Calculated properties

anatase (titanium dioxide) by HISS => calculated widest gap in the density of states around E<sub>F</sub> 4.477 eV, calculated ε(lowest unoccupied) − ε(highest occupied) 4.477 eV [measured: band gap = 3.2 eV (anatase)]